DFT results

DFT (LDA) gives wurtzite GaN with Sc on 33.3% of the cation sites ((0001) film at -3% biaxial strain, one quasi-random Ga32Sc16N48 cell) (remark: not checked against measurements) a kt² of 2.1 %. r²SCAN+rVV10 predicts that the wurtzite polymorph of Al0.75Sc0.25N with P substituting for 2.08 of every 100 anions (stress-free, one quasi-random Al36Sc12PN47 cell) (remark: this method missed its lab check) has a kt² of 15.1 %. DFT-r2SCAN gives defective WZ AlN ([V_cation] = 4.17% of cation sites, [V_N] = 4.17% of N sites, mutually compensating) (stress-free, Al46N46 cell) (remark: the same calculation in r2SCAN+rVV10 missed its lab check) a kt² of 7.3 %. DFT-r2SCAN gives wurtzite GaN with Y on 8.33% of the cation sites ((0001) film at +1% biaxial strain, one quasi-random Ga44Y4N48 cell) (remark: not checked against measurements) a kt² of 4.3 %. r²SCAN+rVV10 gives wurtzite AlN with Zn on 16.7% of the cation sites and Zr on 16.7% of the cation sites ((0001) film at +3% biaxial strain, one quasi-random Al32Zn8Zr8N48 cell) (remark: this method missed its lab check) a kt² of 23.1 %. DFT-PBEsol predicts that wurtzite AlN with 4.17% Mg and 4.17% Si on the cation sublattice (stress-free, one quasi-random Al44Mg2Si2N48 cell) (remark: the same calculation in r2SCAN+rVV10 missed its lab check) has a kt² of 7.6 %. r²SCAN+rVV10 predicts that wurtzite AlN with Zn on 16.7% of the cation sites and Hf on 16.7% of the cation sites ((0001) film at +2% biaxial strain, one quasi-random Al32Zn8Hf8N48 cell) (remark: this method missed its lab check) has a kt² of 21.3 %. DFT-r2SCAN gives w-GaN:Gd with Gd at 8.33% of cation sites ((0001) film at 0% biaxial strain, one quasi-random Ga44Gd4N48 cell) (remark: not checked against measurements) a kt² of 2.7 %. DFT (LDA) predicts that wurtzite Al0.75Sc0.25N with Y on 4.17% of the cation sites (stress-free, one quasi-random Al34Sc12Y2N48 cell) (remark: the same calculation in r2SCAN+rVV10 missed its lab check) has a kt² of 19.5 %. r²SCAN+rVV10 predicts that wurtzite ZnO with Na on 4.17% of the cation sites and Ga on 4.17% of the cation sites (stress-free, one quasi-random Zn44Na2Ga2O48 cell) (remark: not checked against measurements) has a kt² of 8.8 %. DFT-HSE06 gives wurtzite Al0.67Sc0.33N with Gd on 8.33% of the cation sites (stress-free, one quasi-random Al28Sc16Gd4N48 cell) (remark: the same calculation in r2SCAN+rVV10 missed its lab check) a kt² of 20.5 %. r²SCAN+rVV10 gives wurtzite AlN with Sc on 50% of the cation sites ((0001) film at 0% biaxial strain, one quasi-random Al24Sc24N48 cell) (remark: this method missed its lab check) a kt² of 43.9 %. DFT (LDA) predicts that wurtzite GaN with compensating vacancies on 4.17% of the cation sites and compensating vacancies on 4.17% of the N sites (stress-free, Ga46N46 cell) (remark: not checked against measurements) has a kt² of 0.9 %. DFT (LDA) predicts that Si-doped wurtzite Al0.75Sc0.25N with Si on 6.25% of cation sites and charge-compensating vacancies on 2.08% of cation sites ((0001) film at +2% biaxial strain, one quasi-random Al32Sc12Si3N48 cell) (remark: the same calculation in r2SCAN+rVV10 missed its lab check) has a kt² of 33.7 %. DFT-r2SCAN gives wurtzite Al0.67Sc0.33N with 2.08% Ca and 2.08% Ti on the cation sublattice (stress-free, one quasi-random Al30Sc16TiCaN48 cell) (remark: the same calculation in r2SCAN+rVV10 missed its lab check) a kt² of 20.9 %. DFT-r2SCAN gives wurtzite Al0.75Sc0.25N with Y on 16.7% of the cation sites ((0001) film at -2% biaxial strain, one quasi-random Al28Sc12Y8N48 cell) (remark: the same calculation in r2SCAN+rVV10 missed its lab check) a kt² of 12.1 %. DFT (LDA) gives wurtzite AlN with Sr on 12.5% of the cation sites and Sn on 12.5% of the cation sites (stress-free, one quasi-random Al36Sr6Sn6N48 cell) (remark: the same calculation in r2SCAN+rVV10 missed its lab check) a kt² of 5.2 %. DFT (LDA) gives w-AlN:Sc with Sc at 33.3% of cation sites ((0001) film at +2% biaxial strain, one quasi-random Al32Sc16N48 cell) (remark: the same calculation in r2SCAN+rVV10 missed its lab check) a kt² of 42.1 %. DFT-HSE06 predicts that Si-doped wurtzite AlN with Si on 12.5% of cation sites and charge-compensating vacancies on 4.17% of cation sites (stress-free, one quasi-random Al40Si6N48 cell) (remark: the same calculation in r2SCAN+rVV10 missed its lab check) has a kt² of 7.2 %. DFT-HSE06 gives wurtzite Al0.75Sc0.25N with Mg on 2.08% of the cation sites and Zr on 2.08% of the cation sites (stress-free, one quasi-random Al34Sc12ZrMgN48 cell) (remark: the same calculation in r2SCAN+rVV10 missed its lab check) a kt² of 16.8 %. r²SCAN+rVV10 predicts that w-GaN:Y with Y at 16.7% of cation sites ((0001) film at +1% biaxial strain, one quasi-random Ga40Y8N48 cell) (remark: not checked against measurements) has a kt² of 7.4 %. DFT-r2SCAN gives w-AlN:Lu with Lu at 16.7% of cation sites ((0001) film at 0% biaxial strain, one quasi-random Al40Lu8N48 cell) (remark: the same calculation in r2SCAN+rVV10 missed its lab check) a kt² of 10.5 %. DFT (LDA) gives wurtzite AlN with 16.7% Zn and 8.33% V on the cation sublattice (stress-free, one quasi-random Al36Zn8V4N48 cell) (remark: the same calculation in r2SCAN+rVV10 missed its lab check; the gap is narrow, which makes responses unsure) a kt² of 6.3 %. DFT-PBEsol predicts that wurtzite AlN with 16.7% Zn and 16.7% Ti on the cation sublattice (stress-free, one quasi-random Al32Zn8Ti8N48 cell) (remark: the same calculation in r2SCAN+rVV10 missed its lab check) has a kt² of 8.2 %.